DFT results

Si0.5Ge0.5(100)-(2×1), with one H on each dimer atom, then modified (added HCl: 0.8 per nm²), recoil ejection of SiH2 from the surface, kick along the outward normal to the group SiH2 as a whole, which has 2 Si-Si bonds to the surface and whose Si lies 1.84 Å below the highest atom, 1.22 nm² cell at 0 K, one trajectory after a recoil of 6.202 eV / r2SCAN molecular dynamics / SiH$_{2}$ height at 153.81 fs relative to its initial position 3.51 Å / SiH$_{2}$ height at 197.81 fs relative to its initial position 4.02 Å